{"formula": "hydroxylated monoclinic ZrO2(-111) at 2.3 terminal OH nm⁻², 2.3 bridging OH nm⁻² and 2.3 H2O nm⁻²", "case": "etch step HCl(g) → Cl (on 1 Zr) + H (on 1 O) (HCl splitting its H-Cl bond, starting over Zr and O), 1.33 nm² cell", "xc": "r²SCAN+rVV10", "remark": "charges from the smooth valence density", "total Bader charge of the gas-derived atoms in the adsorbed product state [e]": -0.06}
{"formula": "SiH3CH3 on Si-terminated CoSi2(111) with a preadsorbed CH3 density of 5.4 × 10¹⁴ cm⁻²", "case": "1.12 nm² cell", "xc": "rev-vdW-DF2", "remark": "this method missed its lab check on clean surfaces; the surface itself rearranges", "adsorption energy E_ads (negative = bound) [eV]": -0.33, "change in adsorbate binding energy from the clean surface (positive = weakened, negative = strengthened) [eV]": -0.05}
{"formula": "•Ga≡N3 defect near the HfO2/GaN(0001) interface", "case": "0.7 Å into the GaN from interface 1, the Ga face, (0001), of GaN against HfO2, total charge 0, reaction: Ga-H + H′2 → Ga-H′ + HH′", "xc": "HSE06 hybrid DFT", "remark": "one path at one site in one model; not checked against measurements", "forward energy barrier [eV]": 1.48, "backward barrier [eV]": 1.48, "reaction energy [eV]": 0.00}
{"formula": "a-InGaZnO4 surface at a coverage of 6.9 OH/nm²", "case": "band of the symmetric Si-O stretch of O bonded to Ga and Si (mixed with the bend of OH bonded to Ga and In; Ga-O stretch of O bonded to Ga and Si; one mode per cell) at the reacting site after the step O-H* + O-SiH3* → (O)2SiH2* + H2 (earlier: SiH3(NiPr2) binds at O-H and loses NiPr2 as HNiPr2), 1.2 nm² cell", "xc": "DFT (PBEsol)", "remark": "such values missed their lab check in r2SCAN+rVV10; one small patch, and a learned potential made the glass; the product may have lower forms", "harmonic vibrational frequency [cm-1]": 923}
{"formula": "C", "sg": "Fd-3m", "case": "Mn on C's site, charge +1, spin 1, about C3v symmetry, nucleus: C with 4 C at 1.51 to 1.55 Å, 2.56 Å from the atom with the most spin, mean of 12 alike", "xc": "HSE06 hybrid DFT", "¹³C hyperfine tensor eigenvalue with the smallest absolute value [MHz]": 9.17, "principal ¹³C hyperfine coupling constant of intermediate magnitude [MHz]": 9.19, "largest-magnitude principal component of the carbon-13 HFC tensor [MHz]": 14.3, "core contribution to A_iso(¹³C) [MHz]": -0.69}
{"formula": "Sr-substituted polar orthorhombic HfO2 with Sr on 3.12% of cation sites, having compensating vacancies on 1.56% and uncompensated vacancies on 3.12% of its O sites", "case": "stress-free, one quasi-random Hf31SrO61 cell, uniform polarization reversal with oxygen crossing the cation planes, through Pbcm", "xc": "DFT (PBEsol)", "remark": "the same calculation in r2SCAN+rVV10 missed its lab check; real films switch at far lower fields", "intrinsic coercive field from max. dE/dP along the path, forward switching [MV/cm]": 17.9, "homogeneous-switching coercive field from the path's steepest slope, backward [MV/cm]": 17.1}
{"formula": "reaction [CH3][N]1[SiH]2[N]([CH3])[C]12[CH3]* → [CH3][N]1[Si]2[N]([CH3])[C]12[CH3]* + H* on Ni/Si-terminated NiSi(010) (axes b < a < c)", "xc": "harmonic transition-state theory on rev-vdW-DF2", "remark": "this method missed its lab check on barriers; a pose with a barely broken bond is lower; it probably has a faster way to split", "log10(kf/s⁻¹) at 200 °C": 10.1, "log10(kf/s⁻¹) at 300 °C": 11.3, "log10(kf/s⁻¹) at 400 °C": 12.1}
{"formula": "C-type yttria", "case": "Hf–Hf defect pair (Hf_Y–Hf_Y), charge -1, spin 1/2, on the Y site with 6 O at a mean 2.28 Å and the Y site with 6 O at a mean 2.28 Å, about C1 symmetry, nucleus: Y with 6 O at 2.28 to 2.36 Å, 3.84 Å from the atom with the most spin", "xc": "HSE06 hybrid DFT", "spin density integrated over the atom's Voronoi cell [electrons]": 0.132, "site-projected net spin of s character (PAW sphere) [electrons]": 0.007, "p-projected spin magnetization within the atom's PAW sphere [electrons]": 0.014, "atomic d spin population ρd (PAW sphere) [electrons]": 0.069, "f-orbital spin population in the atom's PAW sphere [electrons]": 0.003}
{"formula": "gaseous Sn(C2H5)2(CH3)2", "xc": "ωB97X-D3(BJ)", "μ [D]": 0.01}
{"formula": "added K atom in a-Y2O3", "case": "charge +1, mean over cells", "xc": "r2SCAN meta-GGA", "remark": "a learned potential made the glass", "network deformation energy of the glass in the activated state of the diffusion hop [eV]": 0.58}
{"formula": "gallium antimonide-I", "case": "H–Ga defect pair (H_i–Ga_Sb), charge -1, Cs but nearly C3v symmetry, atom: the defect's H, with 2 Ga as neighbours", "xc": "r2SCAN meta-GGA", "maximum eigenvalue of the atom's 3×3 on-site Hessian block (all other atoms frozen) [eV/Å²]": 14.5, "second-largest eigenvalue of the single-atom Hessian (all other atoms frozen) [eV/Å²]": 0.28, "on-site force constant along the softest direction (all other atoms fixed) [eV/Å²]": 0.27, "harmonic zero-point energy difference (H minus D) [meV]": 45}
{"formula": "Al2La", "sg": "#227", "case": "added La atom, having taken the site of one Al, which it pushed off", "xc": "r²SCAN + defect scattering theory", "remark": "not checked against measurements; less reliable, as a host atom has left its site", "residual resistivity per atomic percent in the dilute limit [μΩ cm per at.%]": 82.3}
{"formula": "amorphous In-Ga-Zn oxide (In:Ga:Zn = 10:1:1)", "case": "In atom (bonded to 5 O; to 6 O without the defect; 3.16 Å from the defect) at interstitial H (charge -1; as a hydroxyl; nearest metals Ga at 2.7 Å, Zn at 2.7 Å, In at 2.8 Å, In at 3.0 Å and In at 3.2 Å)", "xc": "r2SCAN meta-GGA", "remark": "such values missed their lab check, which had only other elements; a learned potential made the glass; it may ionize in a larger cell; metals trap two of the electrons, and in HSE06 such forms are almost never as stable as charge +1; includes a lasting rearrangement of the glass", "¹¹⁵In C_Q [MHz]": 209, "asymmetry parameter η of the electric field gradient tensor": 0.38}
{"formula": "single-atom Pb on a suspended graphene sheet with a 4O-substituted divacancy rim", "case": "at the transition state for passing through", "xc": "r²SCAN+rVV10", "remark": "the highest hop lies on one face, not in the crossing", "out-of-plane distance from the centre plane of the sheet [angstrom]": 1.57, "net Bader charge of Pb [e]": 1.35, "distance of closest approach between Pb and O atoms [angstrom]": 2.10, "sheet deformation energy [eV]": 3.86}
{"formula": "diffusion of the pair of substitutional Ti and a vacancy on Si sites along the coincidence interface of tetragonal MoSi2(110) with Ti-terminated TiN(111)", "case": "matched at 4:9 surface cells, rotated by 0.1°, TiN strained by 0.9% and 0.6%", "xc": "DFT (PBEsol)", "remark": "the same calculation in r2SCAN missed its lab check; an idealized interface", "ΔEm ([-111]) [eV]": 2.14, "Ea for in-plane migration perpendicular to [-111] [eV]": 2.14, "minimum migration barrier over directions, relative to the bulk value [eV]": 1.03, "migration barrier in the easiest direction minus the bulk's, plus the segregation energy [eV]": 0.22}
{"formula": "reaction Ni(CH3N(CH2)CH2CH(CH3)O)(dmap)* → Ni(dmap)* + CH3N(CH2)CH2CH(CH3)O* on Ni(111)", "case": "dmap: 1-dimethylamino-2-propoxide", "xc": "rev-vdW-DF2", "remark": "this method puts whole depositions too far uphill", "reaction energy with each species adsorbed separately [eV]": -0.05}
{"formula": "amorphous In-Ga-Zn oxide (In:Ga:Zn = 5:1:3)", "case": "O atom (neighbours In at 2.08 Å (which has 5 O), In at 2.09 Å (5 O), Zn at 2.13 Å (3 O), In at 2.45 Å (6 O); 3.12 Å from the defect) at an O vacancy holding two H (charge 0; as two H on metals; the missing O was bonded to 2 In and 2 Zn; nearest metals In at 2.1 Å, Zn at 2.3 Å, In at 2.4 Å, Zn at 2.6 Å and Zn at 3.7 Å)", "xc": "LAK ΔSCF on r²SCAN geometries", "remark": "not checked against measurements; a learned potential made the glass", "O 1s BE shift vs. mean O BE of the defect-free film [eV]": 0.26}
{"formula": "wurtzite zinc oxide", "sg": "#186", "case": "Li–Ag defect pair (Li_Zn–Ag_Zn), charge 0, spin 1, about Cs symmetry, nucleus: O with 3 Zn at 2.01 to 2.02 Å and 1 Ag at 2.10 Å, 2.1 Å from the atom with the most spin", "xc": "HSE06 hybrid DFT", "p-projected spin magnetization within the atom's PAW sphere [electrons]": 0.345}
{"formula": "As vacancy near the interface of In0.5Ga0.5P strained in-plane to the GaAs(001) lattice", "case": "2.1 Å into the GaAs from interface 1, at a site bonded to 4 Ga", "xc": "HISS", "remark": "one site in one model; a metastable level in HSE06; the defect moves or rebonds away from this site; includes a wider rearrangement of the stack; not converged with the cell's size; the same calculation in HSE06 missed its lab check", "Fermi level position above the GaAs VBM where the stable charge state changes between -2 and -3 [eV]": 0.77}
{"formula": "gaseous GeMe3(CH2tBu)", "case": "name: trimethyl(neopentyl)germane", "xc": "G0W0@ωB97X-D3(BJ)//ωB97X-D3(BJ)", "BE of occupied level 1 (levels counted from the highest, degeneracies grouped) [eV]": 9.8, "BE of occupied level 2 (levels counted from the highest, degeneracies grouped) [eV]": 10.3, "BE of occupied level 3 (levels counted from the highest, degeneracies grouped) [eV]": 11.5, "BE of occupied level 4 (levels counted from the highest, degeneracies grouped) [eV]": 12.0, "BE of occupied level 5 (levels counted from the highest, degeneracies grouped) [eV]": 12.9, "BE of occupied level 6 (levels counted from the highest, degeneracies grouped) [eV]": 13.6}
{"formula": "aqueous cleavage of the Si-Si bond of Si(OH)-Si at a corner of a ten-atom cage cut from silicon and capped with H, as on a (111) face (a cluster model of silicon) by HF with H3O⁺", "case": "3 further explicit waters, etchant at 1 mol/L, its parts already together, associative path", "xc": "ωB97M-V/C-PCM//B3LYP-D4", "remark": "this method missed its lab check; the change with temperature is unreliable; a lower path may exist", "per-bond log10 TST rate (rate in s⁻¹) for 1 M preassociated etchant at T = 80 °C": -7.5}
{"formula": "Zn4SeS3", "sg": "#215", "case": "substitutional Re on the Zn site, an ordered alloy, with the pure elements as reservoirs", "xc": "r²SCAN with HSE06 band edges", "remark": "not checked against measurements", "midgap formation energy [eV]": 4.22, "most stable charge state with the Fermi level at midgap [e]": 1}
{"formula": "amorphous In-Ga-O with In:Ga = 1:2", "case": "Ga atom (bonded to 4 O; 1.91 Å from the defect) at an O vacancy (charge +2; the missing O was bonded to 2 Ga; nearest metals Ga at 1.9 Å, Ga at 2.7 Å, Ga at 2.8 Å, In at 2.8 Å and Ga at 3.1 Å)", "xc": "r2SCAN meta-GGA", "remark": "such values missed their lab check; a learned potential made the glass", "nuclear quadrupole coupling constant C_Q of ⁷¹Ga [MHz]": -14.8, "asymmetry parameter η of the electric field gradient tensor": 0.88}
{"formula": "rutile (titanium dioxide)", "case": "Ti vacancy defect, net spin 1 μB at charge -1 and 0 μB at charge -2, in a metastable form at charge -2", "xc": "DD-r²SCAN", "remark": "one charge is never the lowest (negative U); depends on the cell's size; such barriers missed their lab check, and real ones can be far lower", "classical electron capture barrier at charge -1 from the configuration coordinate diagram [eV]": 0.02, "Marcus barrier height for electron trapping at the defect with charge -1 [eV]": 0.01}
{"formula": "α-cristobalite SiO2(101) with 4.9 single silanols per nm²", "case": "band of the skeletal bend at CH bonded to two C and Ir (mixed with the antisymmetric Ir-C stretch of CH bonded to two C and Ir; skeletal bend at Ir bonded to four C and O; the 4th highest in wavenumber of 4 such; one mode per cell) at the reacting site after the step O-H* + Ir(MeCp)(chd) → O-Ir(chd)* + MeCpH (chd = 1,3-cyclohexadiene), 1.6 nm² cell", "xc": "r²SCAN+rVV10", "remark": "such values missed their lab check in r2SCAN+rVV10; the product may have lower forms", "harmonic vibrational frequency [cm-1]": 451, "harmonic frequency with H replaced by D [cm-1]": 410}
{"formula": "zinc-blende gallium arsenide", "sg": "#216", "case": "Co interstitial, in its lowest form at each charge", "xc": "HSE06 hybrid DFT", "one third of the trace of the isotropic elastic dipole tensor, Tr(P)/3, in the +1 charge state with the Fermi energy at the valence-band edge (positive if the defect expands the lattice) [eV]": 3.2}
{"formula": "Si40C44H60 model of a-SiC:H at 42 at% H", "case": "reaction Si-Si + CH3OH → Si-OCH3 + H-Si of one molecule with one Si-Si bond, at one 2.4 Å bond picked for a low transition state and for a low product, with the attacked Si bonded to 3 C and 1 Si, and the leaving Si to 3 C and 1 Si at angles of 96°, 101° and 118° to the bond", "xc": "r²SCAN+rVV10", "remark": "not checked against measurements; the glass is a bond-switching model", "reactant complex energy with respect to the isolated molecule and the empty glass [eV]": -0.49}
{"formula": "Nb4N3", "sg": "I4/mmm", "case": "Hf on Nb's site, the lowest of the inequivalent sites", "xc": "PBEsol on r²SCAN geometries", "remark": "not checked against measurements", "heat of solution of hafnium (references: bulk Hf and bulk Nb) [eV]": -1.02}
{"formula": "added Co atom in a-As2Se3", "case": "charge 0, mean over cells' lowest sites", "xc": "r2SCAN meta-GGA", "remark": "not checked against measurements; a learned potential made the glass; the guest binds to a flaw of the glass in some cells", "insertion energy relative to bulk Co [eV]": -0.25, "solution energy referenced to the isolated Co atom [eV]": -4.87}
{"formula": "polar Pca2₁ phase of HfO2 with 6.25 cat.% La and compensating vacancies on 1.56% of O sites", "case": "(111) film at +1% biaxial strain, one quasi-random Hf30La2O63 cell, uniform polarization reversal with oxygen crossing the cation planes, through Pbcm", "xc": "HSE06 on r²SCAN+rVV10 geometries", "computed Eg (at the transition state) [eV]": 5.06}
{"formula": "diamond cubic silicon", "sg": "#227", "case": "Se–Sb defect pair (Se_Si–Sb_Si), charge 0, spin 1/2, about C3v symmetry, nucleus: Si with 4 Si at 2.34 to 2.36 Å, 5.79 Å from the atom with the most spin, mean of 3 alike", "xc": "HSE06 hybrid DFT", "remark": "probably depends on the cell's size; the isotropic part lacks core polarization", "²⁹Si HFC Axx (principal value of smallest magnitude) [MHz]": -19.7, "²⁹Si principal hyperfine coupling constant (intermediate in magnitude) [MHz]": -19.8, "largest-magnitude principal value of the ²⁹Si hyperfine tensor [MHz]": -21.1}
{"formula": "reaction Mo(NH3)Cp2* → MoCp2* + NH3* on Mo/N-terminated β-Mo2N(001)", "xc": "optB88-vdW//rev-vdW-DF2", "remark": "this method puts whole depositions too far uphill; an adsorbate's ring lies on the surface, and has nearly left its metal; the program warned about an electronic state", "reaction energy with each species adsorbed separately [eV]": -0.83}